ZrO2:(Lu,Nb) in the polar Pca2₁ phase, on 6.25% and 6.25% of cation sites respectively (zero stress, one Zr28Lu2Nb2O64 special quasirandom structure (SQS)) was studied in HSE06 (remark: not checked against measurements), where its mean optical dielectric constant equals 4.71. gadolinium and niobium co-doped HfO2, monoclinic P21/c polymorph, 12.5% and 12.5% of cation sites respectively (zero stress, one Hf24Gd4Nb4O64 special quasirandom structure (SQS)) was studied in r²SCAN (remark: not checked against measurements), where its mean optical dielectric constant equals 4.74. Within r²SCAN, Y,Ce-codoped m-HfO2 (P21/c), 12.5% Y and 6.25% Ce per cation site, compensating V_O on 3.12% of O sites (zero stress, one Hf26Y4Ce2O62 special quasirandom structure (SQS)) (remark: not checked against measurements) is found to have a mean optical dielectric constant of 4.53. monoclinic (P21/c) ZrO2 with Sr on 6.25% of the cation sites and Mo on 6.25% of the cation sites (stress-free, one quasi-random Zr28Sr2Mo2O64 cell) was studied in r²SCAN (remark: not checked against measurements), where its mean optical dielectric constant equals 4.91. Within LDA, aluminum–titanium co-doped tetragonal HfO2 (P42/nmc), on 6.25% and 3.12% of cation sites respectively, with 1.56% of O sites vacant as compensation (zero stress, one Hf29Al2TiO63 special quasirandom structure (SQS)) (remark: not checked against measurements; the tetragonal cell is distorted, and is tetragonal only on average) is found to have a mean optical dielectric constant of 5.08. ZrO2 in the tetragonal P42/nmc phase with 18.8% titanium substitution on the cation sublattice (zero stress, one Zr26Ti6O64 special quasirandom structure (SQS)) was studied in r2SCAN+rVV10 (remark: not checked against measurements; the tetragonal cell is distorted, and is tetragonal only on average), where its mean optical dielectric constant equals 5.29. Within LDA, yttrium–cerium co-doped tetragonal Hf0.5Zr0.5O2 (P42/nmc), on 12.5% and 6.25% of cation sites respectively, with 3.12% of O sites vacant as compensation (zero stress, one Hf13Zr13Y4Ce2O62 special quasirandom structure (SQS)) (remark: not checked against measurements; the tetragonal cell is distorted, and is tetragonal only on average; nearer to cubic than to tetragonal) is found to have a mean optical dielectric constant of 5.39. monoclinic (P21/c) HfO2 with Al on 12.5% of the cation sites and compensating vacancies on 3.12% of the O sites, with the dopants clustered on neighbouring sites (stress-free, Hf28Al4O62 cell) was studied in r²SCAN (remark: not checked against measurements), where its mean optical dielectric constant equals 4.36. Hf0.5Zr0.5O2 in the tetragonal P42/nmc phase with 6.25% titanium substitution on the cation sublattice (polar-phase (001) in-plane lattice, ε_∥ = -3%, this phase in its lowest-energy epitaxial orientation, single quasirandom Hf15Zr15Ti2O64 supercell) was studied in r2SCAN+rVV10 (remark: not checked against measurements; the tetragonal cell is distorted, and is tetragonal only on average), where its mean optical dielectric constant equals 4.97. tetragonal (P42/nmc) ZrO2 with La on 12.5% of the cation sites and compensating vacancies on 3.12% of the O sites (stress-free, one quasi-random Zr28La4O62 cell) was studied in PBEsol (remark: not checked against measurements), where its mean optical dielectric constant equals 5.46. aluminum–germanium co-doped tetragonal ZrO2 (P42/nmc), on 6.25% and 3.12% of cation sites respectively, with 1.56% of O sites vacant as compensation (zero stress, one Zr29Al2GeO63 special quasirandom structure (SQS)) was studied in r2SCAN+rVV10 (remark: not checked against measurements; the tetragonal cell is distorted, and is tetragonal only on average), where its mean optical dielectric constant equals 4.92. the P42/nmc tetragonal modification of HfO2 (epitaxially strained to the (011) plane of the polar phase at 0% biaxial strain, in its own lowest-energy orientation) was studied in r2SCAN+rVV10 (remark: not checked against measurements), where its mean optical dielectric constant equals 4.75. Y,Ge-codoped polar orthorhombic (Pca2_1) Hf0.5Zr0.5O2 with Y on 6.25% and Ge on 3.12% of the cation sites and compensating vacancies on 1.56% of the O sites (zero stress, one Zr15Hf14Y2GeO63 special quasirandom structure (SQS)) was studied in HSE06 (remark: not checked against measurements), where its mean optical dielectric constant equals 4.46. ZrO2 in the tetragonal P42/nmc phase with 6.25% silicon substitution on the cation sublattice (polar-phase (111) in-plane lattice, ε_∥ = +3%, this phase in its lowest-energy epitaxial orientation, single quasirandom Zr30Si2O64 supercell) was studied in r2SCAN+rVV10 (remark: not checked against measurements; the tetragonal cell is distorted, and is tetragonal only on average), where its mean optical dielectric constant equals 4.90. m-ZrO2 (P21/c) with Ce on 12.5% of cation sites, dopants filling adjacent cation planes in turn normal to the polar-phase b axis (variable-cell relaxation to zero stress, Zr28Ce4O64 supercell) was studied in LDA (remark: not checked against measurements), where its mean optical dielectric constant equals 5.60. monoclinic (P21/c) ZrO2 with S on 3.12% of the anion sites (stress-free, Zr32O62S2 cell) was studied in PBEsol (remark: not checked against measurements), where its mean optical dielectric constant equals 5.62. aluminum–germanium co-doped tetragonal Hf0.5Zr0.5O2 (P42/nmc), on 12.5% and 6.25% of cation sites respectively, with 3.12% of O sites vacant as compensation (zero stress, one Hf13Zr13Al4Ge2O62 special quasirandom structure (SQS)) was studied in r2SCAN+rVV10 (remark: not checked against measurements; the tetragonal cell is distorted, and is tetragonal only on average), where its mean optical dielectric constant equals 4.61. the tetragonal P42/nmc phase of Hf0.5Zr0.5O2 with Ge on 3.12% of the cation sublattice and charge-uncompensated vacancies on 1.56% of the O sublattice (zero stress, one Zr16Hf15GeO63 special quasirandom structure (SQS)) was studied in LDA (remark: not checked against measurements), where its mean optical dielectric constant equals 5.48. HfO2:(Si,Sn) in the polar Pca2₁ phase, on 3.12% and 3.12% of cation sites respectively (zero stress, one Hf30SiSnO64 special quasirandom structure (SQS)) was studied in LDA (remark: not checked against measurements), where its mean optical dielectric constant equals 5.11. Within r2SCAN+rVV10, tetragonal (P42/nmc) ZrO2 with Al on 6.25% of the cation sites and compensating vacancies on 1.56% of the O sites (clamped to the polar phase's (111) plane at +2% biaxial strain, in its own lowest orientation, one quasi-random Zr30Al2O63 cell) (remark: not checked against measurements; the tetragonal cell is distorted, and is tetragonal only on average) is found to have a mean optical dielectric constant of 4.92. Within r²SCAN, HfO2 in the tetragonal P42/nmc phase with 6.25% silicon substitution on the cation sublattice (polar-phase (001) in-plane lattice, ε_∥ = +1%, this phase in its lowest-energy epitaxial orientation, single quasirandom Hf30Si2O64 supercell) (remark: not checked against measurements; the tetragonal cell is distorted, and is tetragonal only on average) is found to have a mean optical dielectric constant of 4.54. barium-doped tetragonal HfO2 (space group P42/nmc) with Ba on 3.12% of its cation sites and compensating vacancies on 1.56% of its O sites (polar-phase (001) in-plane lattice, ε_∥ = 0%, this phase in its lowest-energy epitaxial orientation, single quasirandom Hf31BaO63 supercell) was studied in r²SCAN (remark: not checked against measurements; the tetragonal cell is distorted, and is tetragonal only on average), where its mean optical dielectric constant equals 4.68. manganese-doped HfO2, monoclinic P21/c polymorph, 9.38% cation-site substitution, 4.69% of O sites vacant as compensation (zero stress, one Hf29Mn3O61 special quasirandom structure (SQS)) was studied in LDA (remark: not checked against measurements), where its mean optical dielectric constant equals 5.04. Within LDA, Hf0.5Zr0.5O2:Mg (Pca2₁, 9.38% cation-site substitution, 4.69% of O sites vacant for charge balance) (zero stress, one Zr15Hf14Mg3O61 special quasirandom structure (SQS)) (remark: not checked against measurements; the cell is held, and may deform if free) is found to have a mean optical dielectric constant of 5.10. yttrium-doped tetragonal ZrO2 (space group P42/nmc) with Y on 12.5% of its cation sites and compensating vacancies on 3.12% of its O sites (polar-phase (111) in-plane lattice, ε_∥ = +2%, this phase in its lowest-energy epitaxial orientation, single quasirandom Zr28Y4O62 supercell) was studied in r2SCAN+rVV10 (remark: not checked against measurements; the tetragonal cell is distorted, and is tetragonal only on average), where its mean optical dielectric constant equals 4.90. Within r2SCAN+rVV10, Hf0.5Zr0.5O2 in the tetragonal P42/nmc phase with 37.5% tin substitution on the cation sublattice (zero stress, one Sn12Hf10Zr10O64 special quasirandom structure (SQS)) (remark: not checked against measurements; the tetragonal cell is distorted, and is tetragonal only on average; the cell is held, and may deform if free) is found to have a mean optical dielectric constant of 4.67. lanthanum-doped Hf0.5Zr0.5O2, monoclinic P21/c polymorph, 6.25% cation-site substitution, 1.56% of O sites vacant as compensation (zero stress, one Hf15Zr15La2O63 special quasirandom structure (SQS)) was studied in LDA (remark: not checked against measurements), where its mean optical dielectric constant equals 5.13. Within r2SCAN+rVV10, strontium-doped tetragonal ZrO2 (space group P42/nmc) with Sr on 3.12% of its cation sites and compensating vacancies on 1.56% of its O sites (polar-phase (001) in-plane lattice, ε_∥ = -1%, this phase in its lowest-energy epitaxial orientation, single quasirandom Zr31SrO63 supercell) (remark: not checked against measurements) is found to have a mean optical dielectric constant of 5.03. polar orthorhombic (Pca21) Hf0.5Zr0.5O2 with Gd on 6.25% of the cation sites and F on 3.12% of the anion sites (stress-free, one quasi-random Hf15Zr15Gd2O62F2 cell) was studied in LDA (remark: not checked against measurements), where its mean optical dielectric constant equals 5.21. Within PBEsol, tetragonal P42/nmc HfO2 with La and Nb substituting 3.12% and 3.12% of the cations, respectively (zero stress, one Hf30LaNbO64 special quasirandom structure (SQS)) (remark: not checked against measurements; the tetragonal cell is distorted, and is tetragonal only on average) is found to have a mean optical dielectric constant of 5.15. Within r2SCAN+rVV10, lanthanum-doped tetragonal HfO2 (space group P42/nmc) with La on 12.5% of its cation sites and compensating vacancies on 3.12% of its O sites (zero stress, one Hf28La4O62 special quasirandom structure (SQS)) (remark: not checked against measurements; the tetragonal cell is distorted, and is tetragonal only on average; nearer to cubic than to tetragonal) is found to have a mean optical dielectric constant of 4.69. Within LDA, strontium-doped tetragonal ZrO2 (space group P42/nmc) with Sr on 6.25% of its cation sites and compensating vacancies on 3.12% of its O sites (polar-phase (001) in-plane lattice, ε_∥ = 0%, this phase in its lowest-energy epitaxial orientation, single quasirandom Zr30Sr2O62 supercell) (remark: not checked against measurements) is found to have a mean optical dielectric constant of 5.40.